At the the study of a defect (r²SCAN, against HSE06's band edges) level, interstitial P in Cu6Zn3Sn3Se4S8 in Cm shows a defect's formation energy in mid-gap, under the growth that favours it of 2.69 eV and an interstitial's formation energy in mid-gap, from its element of 2.56 eV.

According to the study of a defect (r²SCAN, against HSE06's band edges), a Li interstitial defect in γ-tantalum oxynitride has a defect's formation energy in mid-gap, under the growth that favours it of -0.53 eV and an interstitial's formation energy in mid-gap, from its element of -2.50 eV.

According to the study of a defect (r²SCAN+rVV10, against HSE06's band edges), Sn on Te's site in MgZnTe2 in P-4m2 has a defect's formation energy in mid-gap, under the growth that favours it of 2.26 eV.

According to the study of a defect (r²SCAN, against HSE06's band edges), a Co interstitial defect in MoZrO5 in No. 15 has a defect's formation energy in mid-gap, under the growth that favours it of -0.79 eV and an interstitial's formation energy in mid-gap, from its element of -1.85 eV.

According to the study of a defect (r²SCAN+rVV10, against HSE06's band edges), interstitial Co in ZnTe in P6422 has a defect's formation energy in mid-gap, under the growth that favours it of 1.38 eV and an interstitial's formation energy in mid-gap, from its element of 1.38 eV.

According to the study of a defect (r²SCAN+rVV10, against HSE06's band edges), an O interstitial defect in Ga7InSb8 in No. 216 has a defect's formation energy in mid-gap, under the growth that favours it of 1.73 eV and an interstitial's formation energy in mid-gap, from its element of -1.58 eV.

At the the study of a defect (r²SCAN, against HSE06's band edges, with one trapped carrier's self-interaction removed) level, a Na interstitial defect in ZrHf3O8 in No. 2 shows a defect's formation energy in mid-gap, under the growth that favours it of 1.07 eV and an interstitial's formation energy in mid-gap, from its element of 0.94 eV.

At the the study of a defect (r²SCAN, against HSE06's band edges) level, an Ag interstitial defect in In2CuAsS2 in No. 119 shows a defect's formation energy in mid-gap, under the growth that favours it of 1.13 eV and an interstitial's formation energy in mid-gap, from its element of 1.13 eV.